DFT results

MgZnSe2 [P6_3mc, no. 186], substitutional Cu impurity at the Zn site (CuZn), 25% Cu; GGA-PBE (remark: doubtful); total spin magnetic moment of the cell 0.102 μ_B; largest atomic spin magnetic moment 0.042 μ_B
SnSi3C4 [P3m1, no. 156], substitutional Sc impurity at the Sn site (ScSn), under +1.5% of biaxial strain in the (0001) plane (on the ordered crystal's own axes), 1 in 4; rSCAN; total spin magnetic moment of the cell 1 μ_B; largest atomic spin magnetic moment 0.120 μ_B
Al2H3P3O9 [P6_3/m, no. 176], substitutional N impurity at the O site (NO) (2-fold site), 1 in 18; GGA-PBE; total spin magnetic moment of the cell 1 μ_B; largest atomic spin magnetic moment 0.473 μ_B
Hf2ZrTiO8 [P-42m, no. 111], substitutional La impurity at the Zr site (LaZr), 1 in 4; GGA-PBEsol; total spin magnetic moment of the cell 1 μ_B; largest atomic spin magnetic moment 0.058 μ_B
MgNiO2 [C2/m], neutral O vacancy (next to 2 Mg and 4 Ni), 24-atom cell; vdW-DF2; total spin magnetic moment of the cell 10 μ_B; largest atomic spin magnetic moment 1.549 μ_B
Ga2TeSe [P-3m1], neutral Ga vacancy (next to 1 Ga and 3 Te), 32-atom cell; optB88-vdW (remark: doubtful: the moment doesn't fit the electron count, so bands are partly filled on this k-mesh); total spin magnetic moment of the cell 0.556 μ_B; largest atomic spin magnetic moment 0.105 μ_B
indium(III) antimonide [P3m1, no. 156], substitutional Ge impurity at the In site (GeIn), 1 in 18; GGA-PBE (remark: doubtful: the run may have ended in a false, metastable or unconverged electronic or spin state); total spin magnetic moment of the cell 0.063 μ_B; largest atomic spin magnetic moment 0.006 μ_B
Ga4SeS3 [P3m1, no. 156], neutral Ga-on-Se antisite (GaSe), under -0.8% of biaxial strain in the (0001) plane, 32-atom cell; GGA-PBE (remark: doubtful); total spin magnetic moment of the cell 0.000 μ_B; largest atomic spin magnetic moment 0.000 μ_B
MoSSe [P-6m2, no. 187], neutral Mo-on-Se antisite (MoSe), 24-atom cell; rev-vdW-DF2 (remark: doubtful); total spin magnetic moment of the cell 2.002 μ_B; largest atomic spin magnetic moment 1.482 μ_B
W2Mo2S7Se [Cm], Sb substituting for W (site 2 of 2), 1 in 4; HSEsol (remark: doubtful); total spin magnetic moment of the cell 0.500 μ_B; largest atomic spin magnetic moment 0.098 μ_B
Li2TaNbO6 [R3, no. 146], neutral vacancy on the Ta sublattice (VTa), 40-atom cell; GGA-PBEsol; total spin magnetic moment of the cell 5 μ_B; largest atomic spin magnetic moment 0.820 μ_B
periclase (magnesia), substitutional Fe impurity at the Mg site (FeMg), 1 in 27; r²SCAN; total spin magnetic moment of the cell 3.999 μ_B; largest atomic spin magnetic moment 3.609 μ_B
W4S3Se3Te2 [P3m1, no. 156], substitutional Bi impurity at the Te site (BiTe) (site 1 of 2), 1 in 6; r2SCAN+rVV10 (remark: doubtful: the moment doesn't fit the electron count, so bands are partly filled on this k-mesh); total spin magnetic moment of the cell 0.586 μ_B; largest atomic spin magnetic moment 0.121 μ_B
scandium aluminate [R3, no. 146], substitutional Mn impurity at the Sc site (MnSc) (site 2 of 2), 1 in 8; RPBE; total spin magnetic moment of the cell 4 μ_B; largest atomic spin magnetic moment 3.567 μ_B
YInN2 [R-3m], neutral N vacancy, 28-atom cell; r²SCAN; total spin magnetic moment of the cell 1.005 μ_B; largest atomic spin magnetic moment 0.078 μ_B
InGaSSe [P3m1, no. 156], substitutional Sb impurity at the S site (SbS) (next to 3 Ga), 25% Sb; PBE+D3(BJ) (remark: doubtful); total spin magnetic moment of the cell 0.306 μ_B; largest atomic spin magnetic moment 0.102 μ_B
CdZnO2 [R3m, no. 160], substitutional Ag impurity at the Cd site (AgCd), 1 in 7; GGA-PBEsol; total spin magnetic moment of the cell 1.074 μ_B; largest atomic spin magnetic moment 0.257 μ_B
In2PAs [P-4m2], neutral As vacancy, 32-atom cell; PBE0; total spin magnetic moment of the cell 1 μ_B; largest atomic spin magnetic moment 0.054 μ_B
n = 2 Ruddlesden–Popper Sr3Ti2O7, substitutional Fe impurity at the Ti site (FeTi), 1 in 4; vdW-DF-C09; total spin magnetic moment of the cell 2 μ_B
gallium(III) phosphide [P3m1, no. 156], substitutional Pb impurity at the Ga site (PbGa), 1 in 18; LDA (remark: doubtful); total spin magnetic moment of the cell 0.482 μ_B; largest atomic spin magnetic moment 0.041 μ_B
GaInAsSb [R3m, no. 160], neutral vacancy on the As sublattice (VAs), 28-atom cell; GGA-PBEsol (remark: doubtful); total spin magnetic moment of the cell 0.074 μ_B; largest atomic spin magnetic moment 0.011 μ_B
In3GaSe3S [P3m1, no. 156], substitutional P impurity at the Se site (PSe) (site 2 of 3), under -1.5% of biaxial strain in the (0001) plane (on the ordered crystal's own axes), 1 in 12; PBE+D3(BJ) (remark: doubtful: the moment doesn't fit the electron count, so bands are partly filled on this k-mesh); total spin magnetic moment of the cell 0.557 μ_B; largest atomic spin magnetic moment 0.061 μ_B
SbOBr [P4/nmm], neutral Sb vacancy, 24-atom cell; LDA (remark: doubtful); total spin magnetic moment of the cell 0.321 μ_B; largest atomic spin magnetic moment 0.036 μ_B
Cd2SeS [P-4m2, no. 115], substitutional As impurity at the Se site (AsSe) (site 2 of 2), 1 in 6; GGA-PBEsol (remark: doubtful); total spin magnetic moment of the cell 0.334 μ_B; largest atomic spin magnetic moment 0.085 μ_B